{"formula": "Zn₃NiY₃", "sg": "Imm2, #44", "xc": "r2SCAN meta-GGA", "plasma frequency [eV]": 3.25, "root-mean-square Fermi velocity [×10⁵ m/s]": 3.32, "bulk resistivity × electron mean free path [×10⁻¹⁶ Ω m²]": 16.6, "lowest Drude plasma frequency [eV]": 1.99, "maximum plasma frequency [eV]": 4.02, "ρλ product along the best axis [×10⁻¹⁶ Ω m²]": 11.6}
{"formula": "Fe2MnGa", "sg": "I4/mmm", "xc": "r2SCAN meta-GGA", "plasma frequency [eV]": 6.02, "root-mean-square Fermi velocity [×10⁵ m/s]": 4.26, "bulk resistivity × electron mean free path [×10⁻¹⁶ Ω m²]": 8.53, "lowest Drude plasma frequency [eV]": 5.97, "maximum plasma frequency [eV]": 6.04, "ρλ product along the best axis [×10⁻¹⁶ Ω m²]": 8.07}
{"formula": "Co₅CaGe₃", "sg": "Cmcm, #63", "xc": "r2SCAN meta-GGA", "plasma frequency [eV]": 2.97, "root-mean-square Fermi velocity [×10⁵ m/s]": 3.22, "bulk resistivity × electron mean free path [×10⁻¹⁶ Ω m²]": 20.2, "lowest Drude plasma frequency [eV]": 2.15, "maximum plasma frequency [eV]": 3.96, "ρλ product along the best axis [×10⁻¹⁶ Ω m²]": 10.8}
{"formula": "PtPd₄Zr", "sg": "Cmmm, #65", "xc": "r2SCAN meta-GGA", "plasma frequency [eV]": 4.25, "root-mean-square Fermi velocity [×10⁵ m/s]": 5.31, "bulk resistivity × electron mean free path [×10⁻¹⁶ Ω m²]": 15.5, "lowest Drude plasma frequency [eV]": 3.95, "maximum plasma frequency [eV]": 4.45, "ρλ product along the best axis [×10⁻¹⁶ Ω m²]": 14.5}
{"formula": "CuSc", "sg": "Cmcm, #63", "xc": "r2SCAN meta-GGA", "plasma frequency [eV]": 3.48, "root-mean-square Fermi velocity [×10⁵ m/s]": 3.15, "bulk resistivity × electron mean free path [×10⁻¹⁶ Ω m²]": 13.9, "lowest Drude plasma frequency [eV]": 2.80, "maximum plasma frequency [eV]": 3.86, "ρλ product along the best axis [×10⁻¹⁶ Ω m²]": 12.1}
{"formula": "Sn₃Nb₁₂Ge", "sg": "Pmmm, #47", "xc": "r2SCAN meta-GGA", "plasma frequency [eV]": 2.89, "root-mean-square Fermi velocity [×10⁵ m/s]": 2.06, "bulk resistivity × electron mean free path [×10⁻¹⁶ Ω m²]": 13.7, "lowest Drude plasma frequency [eV]": 2.86, "maximum plasma frequency [eV]": 2.94, "ρλ product along the best axis [×10⁻¹⁶ Ω m²]": 13.6}
{"formula": "GaAuU", "sg": "P6₃/mmc, #194", "xc": "r2SCAN meta-GGA", "plasma frequency [eV]": 2.04, "root-mean-square Fermi velocity [×10⁵ m/s]": 2.59, "bulk resistivity × electron mean free path [×10⁻¹⁶ Ω m²]": 34.6, "lowest Drude plasma frequency [eV]": 1.61, "maximum plasma frequency [eV]": 2.71, "ρλ product along the best axis [×10⁻¹⁶ Ω m²]": 21.5}
{"formula": "Ir₈Rh₂Co", "sg": "C2/m, #12", "xc": "r2SCAN meta-GGA", "plasma frequency [eV]": 3.79, "root-mean-square Fermi velocity [×10⁵ m/s]": 2.82, "bulk resistivity × electron mean free path [×10⁻¹⁶ Ω m²]": 10.7, "lowest Drude plasma frequency [eV]": 3.60, "maximum plasma frequency [eV]": 3.90, "ρλ product along the best axis [×10⁻¹⁶ Ω m²]": 9.98}